scandium-doped TiO₂ in the rutile phase (3 Sc replacing Ti, 1 Sc interstitial, 16-f.u. cell) (minimum-energy configuration among those tried, relaxed to σ = 0, SG P1, ideal rutile axes a ≤ b, one domain, 0 K, constant strain) was studied in r2SCAN+rVV10 with PBEsol's Born charges and ε∞ (remark: this method missed its lab check; the rutile cell can't hold a distortion that may lower it; undoped rutile TiO2 comes out much too soft), where its minimum principal static relative permittivity equals 31.7, its intermediate principal static dielectric constant equals 52.6 and its maximum principal static relative permittivity equals 68.3.
the gas-phase dissociative electron attachment e⁻ + CHClBr2 → CHClBr + Br⁻ was studied in ωB97M-V//ωB97X-D3(BJ) (remark: not checked against measurements), where its thermochemical threshold at 0 K equals -0.77 eV.
Within rev-vdW-DF2//r2SCAN+rVV10, MoCl5 adsorbed on a full inhibitor layer of butanoic acid (bound by nPrCOOH + NH2* → C4H7O2* + NH3; 4.3 per nm²) on amorphous Si3N4 with 4.3 NH2 and 4.3 NH per nm² (1.16 nm² cell) (remark: not checked against measurements; its electronic state is in doubt; one patch of a glass that a learned potential made; the slab has a lower form) is found to have an E_ads of the molecule (negative = bound) of -0.60 eV.
Within B3LYP-D4/C-PCM, TS2 (Ge–Si bond cleavage, SiGe model cluster Ge(SiH₃)(OH)₂-SiH₃, aqueous F⁻ etchant) (1 further explicit water, etchant at 1 mol/L, associative path; at this point: Ge-Si breaks) is found to have an internuclear distance of the scissile Ge–Si bond to the leaving group of 3.361 Å and a magnitude of the unstable-mode frequency of 44 cm⁻¹.
Within PBEsol ΔSCF on r2SCAN+rVV10 geometries, an S atom (bonded to H and C, and to Hf of the surface) of intact adsorbed EtSH on HfO₂ (amorphous, 6.7 surface OH per nm²) (adsorbed at a surface density of 0.84 × 10¹⁴ per cm²) (remark: its lab check passed, but had no case like this; one small patch, and a learned potential made the glass) is found to have a S 2p3/2 binding energy (referenced to the vacuum level of the adsorbate-free surface, calibrated to one measured line) of 168.25 eV.
Within rev-vdW-DF2, the reaction CH3C(O)NC* → CH3CO* + CN* on Rh(111) (remark: this method missed its lab check) is found to have a reaction barrier measured from the adsorbed reactant of 1.03 eV.
Within ωB97M-V/SMD//B3LYP-D4, Ge-Si bond breaking by HF(aq) in SiGe modeled as a GeH(OH)₂-SiH₃ cluster (explicit solvation by 3 further H2O, 1 mol dm⁻³ etchant, by an associative mechanism) (remark: this method missed its lab check) is found to have an electronic energy ΔE of the product complex referenced to the free reactants of -66.7 kJ mol⁻¹.
An O atom (bonded to 3 Ga; 2.65 Å from the defect) at an O vacancy holding one H (charge -1; as H on metal; the missing O was bonded to 3 Ga; nearest metals Ga at 1.5 Å, Ga at 1.7 Å, Ga at 2.2 Å, Ga at 2.9 Å and Ga at 3.4 Å) in amorphous Ga2O3 was studied in r2SCAN (remark: not checked against measurements; a learned potential made the glass; metals trap two of the electrons, and in HSE06 such forms are almost never as stable as charge +1; includes a lasting rearrangement of the glass; without the cell's charged background, about 0.2 eV higher per unit of positive charge; with the core hole its sign may differ), where its initial-state O 1s binding energy relative to the average for oxygen in the defect-free film equals -0.39 eV and its initial-state contribution to the O 1s binding energy shift, referenced to the same atom with no defect present equals -0.20 eV.
SeBr₂⁺ formation from gas-phase SeOBr₂ (e⁻ + SeOBr₂ → SeBr₂⁺ + O + 2e⁻) was studied in ωB97M-V//ωB97X-D3(BJ) (remark: not checked against measurements), where its thermochemical threshold at 0 K equals 12.34 eV.
the gas-phase reaction P(OEt)3 + NH3 → P(NH2)(OEt)2 + EtOH was studied in PBE0-D3(BJ) (remark: not checked against measurements), where its reaction enthalpy at 298 K equals 35.1 kJ mol⁻¹ and its reaction entropy change at 298 K, 1 bar equals 29 J/(mol K).
A Si interstitial (Siᵢ) in alpha-alumina [R3̄c] was studied in G0W0 from r2SCAN + r2SCAN relaxation energies (remark: a lower state may be missing; an unsure finite-size correction; the host's gap may be too narrow; not converged with the cell's size; not checked against measurements), where its transition level ε(4+/3+) measured from the VBM equals 4.92 eV and its transition level ε(3+/2+) measured from the VBM equals 5.21 eV.
Within LAK on r2SCAN geometries, an In atom (bonded to 5 O; 2.50 Å from the defect) at interstitial H (charge +1; as a hydroxyl; nearest metals In at 2.5 Å, In at 2.7 Å, In at 2.7 Å, Ga at 2.8 Å and Ga at 2.9 Å) in amorphous In-Ga oxide (In:Ga = 3:1) (remark: such values missed their lab check, which had only other elements; a learned potential made the glass; includes a lasting rearrangement of the glass) is found to have a ¹¹⁵In C_Q of -268 MHz.
Within DD-RSH-CAM, Er on In's site in ZnInGaO4 [R3m] is found to have a d_NN(Er–O) at q = +2 of 2.14 Å, an Er displacement from the ideal lattice site, charge state +2 of 0.38 Å, a d_NN(Er–O) at q = +1 of 2.25 Å, an Er displacement from the ideal lattice site, charge state +1 of 0.13 Å, a d_NN(Er–O) at q = 0 of 2.25 Å and an Er displacement from the ideal lattice site, charge state 0 of 0.15 Å.
Pt on Si's site next to interstitial O in diamond cubic Si [Fd-3m] (charge -1, spin 1/2, about Cs symmetry, nucleus: O with 2 Si at 1.61 to 1.63 Å, part of the defect, 3.02 Å from the atom with the most spin) was studied in DD-PBE0 on HSE06 geometries (remark: sensitive to the k-mesh), where its ¹⁷O A_iso equals 0.95 MHz, its A_dip(¹⁷O) (A∥ = A_iso + 2A_dip) equals -0.07 MHz, its e²qQ/h for ¹⁷O equals -5.15 MHz and its spin-up minus spin-down electron count in the atom's Voronoi cell equals 0.004 electrons.
Within PBEsol, interstitial iridium atom at the 1/2⟨110⟩ edge dislocation in cubic iridium (Ir) [Fm3̄m] (Burgers vector b = 1/2⟨110⟩, ξ = ⟨112⟩, glide on (111), linear defect density of 1 per 9.4 Å) (remark: the same calculation in r2SCAN missed its lab check in other metals; may not be converged with the cell's size) is found to have an E_b to the dislocation, positive if attractive of 8.12 eV.
The mean spectrum of 8 random O atoms in amorphous indium gallium zinc oxide with an atomic ratio of In:Ga:Zn = 1:3:2 (non-defective cell, melt-quench realization 2, spectrum broadened by 1 eV, photon energies calibrated using the experimental ZnO peak) was studied in r2SCAN with half a core hole (remark: such values missed their lab check; a learned potential made the glass), where its O K-edge absorption onset at a cross section of 0.25 Mb equals 532.44 eV, its spectral centroid E_c of the oxygen K-edge absorption in the range 528 to 548 eV equals 538.98 eV and its O K-edge XAS peak position (only peak) equals 536.2 eV.
The reaction Si2Cl6 → Si(SiCl3)Cl2* + Cl* on clean copper (111) surface (0.88 nm² slab cell, gas phase at 10 Pa) was studied in transition-state theory on r2SCAN+rVV10 (remark: this method missed its lab check on sticking probabilities; a lower, reacted state exists; with estimated vibrations), where its Arrhenius activation energy of the reaction from the adsorbed state at 250 °C equals 0.66 eV, its log₁₀ of the Arrhenius prefactor for the surface reaction starting from the adsorbed state, in s⁻¹, at 250 °C equals 12.8, its log10 of the rate constant from the adsorbed state in s⁻¹ at 250 °C equals 6.5, its log10(k_rev/s⁻¹) at 250 °C equals -7.3 and its log10 of the reactive uptake coefficient at 250 °C equals -5.0.
the reaction AlCl* → Al* + Cl* on Al/Ni-terminated NiAl(110) precovered with 10.7 O per nm² (surface cell area 0.94 nm²) was studied in r2SCAN+rVV10//rev-vdW-DF2 (remark: the same calculation in rev-vdW-DF2 missed its lab check on clean surfaces' barriers; the surface itself rearranges; any barrier to entering the layer is left out; only an estimate, as no saddle converged), where its transition-state energy relative to the gas-phase reactant equals -3.25 eV.
Beryllium on a zinc site at a coherent twin boundary (CTB) on (111) in cubic zinc selenide (ZnSe) [F4̄3m] (twinned by rotation, not reflection, net charge 0) was studied in PBEsol on r2SCAN geometries (remark: not checked against measurements), where its ΔE_seg (site adjacent to the fault plane, nearest position, negative = segregation favored) equals 0.016 eV and its ΔE_seg (most favorable site near the fault, negative = segregation favored) equals -0.003 eV.
AlH(CH₃)F* → Al(CH₃)F* + H* on the Al-terminated Al₃Ta(110) surface was studied in RPBE//rev-vdW-DF2 (remark: this method puts whole depositions too far uphill), where its ΔE_r (each adsorbed species calculated separately) equals 0.62 eV.
an O vacancy in a stack of amorphous ZrO2 between TiN(001) electrodes with 5.2 more O per nm² (9.6 Å from the electrode's outer plane at interface 2, in the amorphous ZrO2, at a site bonded to 3 Zr, 8.6×10¹³ per cm²) was studied in HSE06 (remark: one site in one model; only metastable here), where its defect charge state with E_F aligned to the electrode Fermi level equals 1 e, its change in the electrode's Bader electron count caused by the defect equals 0.33 and its closest Zr-Zr approach across the vacancy equals 3.47 Å.
an isolated neutral K–Tl atom pair (lowest electronic state found, relative to the separated-atom limit) was studied in scalar-relativistic LDA (remark: not checked against measurements; lacks spin-orbit coupling, which matters here), where its energy relative to the separated atoms at R = 1 Å equals 175.4 eV, its energy relative to the separated atoms at R = 1.1 Å equals 116.9 eV, its energy relative to the separated atoms at R = 1.2 Å equals 79.20 eV, its energy relative to the separated atoms at R = 1.3 Å equals 54.21 eV, its energy relative to the separated atoms at R = 1.4 Å equals 37.41 eV and its energy relative to the separated atoms at R = 1.5 Å equals 25.98 eV.
A Cl atom (bonded to 3 Mo of the surface) of reacted ClF3 (split into Cl (on Mo) and 3 × F (on Mo)) on bare Mo(110) (coverage 0.89 per nm²) was studied in RPBE ΔSCF on r2SCAN+rVV10 geometries (remark: its lab check passed, but had no case like this; other products may be lower), where its Cl 2p3/2 core-level binding energy relative to E_F (calibrated against one experimental peak) equals 199.43 eV.
Within PBEsol + Boltzmann transport with a constant mean free path, tetragonal Nb₅Pd₄P₄ [I4/m] (after r2SCAN structural relaxation) (remark: not checked against measurements) is found to have a transverse orbital magnetoresistance Δρ/ρ at Bλ = 100 T nm (averaged over three axes) of 2.9 %, a transverse orbital magnetoresistance Δρ/ρ at Bλ = 1000 T nm (averaged over three axes) of 72 %, an orbital magnetoresistance with field parallel to current (average of three axes, B times mean free path = 100 T nm) of 1.2 % and an orbital magnetoresistance with field parallel to current (average of three axes, B times mean free path = 1000 T nm) of 23 %.
the electron-attachment-induced cleavage of vapor-phase PtCl₂(CO) into neutral PtCl(CO) and the atomic chlorine anion was studied in PBE0-D3(BJ)//ωB97X-D3(BJ) (remark: not checked against measurements), where its thermochemical threshold at 0 K equals -0.97 eV.
Within scalar-relativistic MP2, an isolated neutral Ne–Sb atom pair (lowest electronic state found, relative to the separated-atom limit) (remark: not checked against measurements) is found to have an energy relative to the separated atoms at R = 3 Å of 0.118 eV and an energy relative to the separated atoms at R = 3.25 Å of 0.047 eV.
Within rev-vdW-DF2//r2SCAN+rVV10, the reaction Ge2H6(g) → GeH3* + GeH3* (dissociative adsorption) at the two atoms of one dimer (bare Si and bare Si) on otherwise H-covered Si0.5Ge0.5(001)-2×1 (2.46 nm² cell) (remark: not checked against measurements; one random arrangement of the alloy) is found to have an E_ads before reaction (negative = bound) of -0.50 eV and an energy of reaction, from isolated reactants to product of -2.38 eV.
Within HSE06, substitutional N on the O site in amorphous In-Zn-O (In:Zn = 2:1) (O site, pre-defect bonds to In of 2.04/2.05/2.11 Å, E_F = E_C, vs. ½N₂ and ½O₂) (remark: a learned potential made the glass; not checked against measurements, and a related check on crystals missed; a single hole may be bound too weakly; one site in one model) is found to have an energy required to form the defect in charge state 0 of 4.76 eV.
Within rev-vdW-DF2 + harmonic transition-state theory, inward hydrogen diffusion at IrSi(011) (Si-terminated) (axes b < a < c, 1.3 H atoms/nm², from its most stable site on the surface to that up to 2.15 Å deep, no tunneling) (remark: not checked against measurements) is found to have a log₁₀ k (T = 200 °C, k in s⁻¹) of -1.4, a log₁₀ k (T = 300 °C, k in s⁻¹) of 1.1 and a log₁₀ k (T = 400 °C, k in s⁻¹) of 2.9.
Within transition-state theory with Eckart tunneling on r2SCAN-D4//ωB97X-D3(BJ), the gas-phase reaction HfCp2Cl2 + Si(OH)3(Si(OH)3) → Hf(Si(OH)3)Cp2Cl + SiCl(OH)3 (second reactant: a molecular model of an oxygen vacancy, which is an Si-Si bond; surface modeled: silica) (remark: not checked against measurements; another of the model's groups binds in the highest saddle, which may lie too low) is found to have a log₁₀[k_∞(100 °C)/(cm³ molec⁻¹ s⁻¹)] of -33.8, a log₁₀[k_∞(200 °C)/(cm³ molec⁻¹ s⁻¹)] of -30.5, a log₁₀[k_∞(300 °C)/(cm³ molec⁻¹ s⁻¹)] of -28.3 and a log₁₀[k_∞(400 °C)/(cm³ molec⁻¹ s⁻¹)] of -26.7.
gaseous Mg(NH2)(OiPr)⁻ (doublet, anion of: amido(isopropoxo)magnesium) was studied in ωB97X-D3(BJ), where its zero-point energy E_ZP equals 3.277 eV.
a single NbOBr₂ sheet adopting the NbOI₂ crystal structure (under +1% biaxial strain, homogeneous polarization switching with fixed lattice constants) was studied in PBEsol (remark: not checked against measurements), where its switching barrier equals 31.13 meV per 8-atom cell.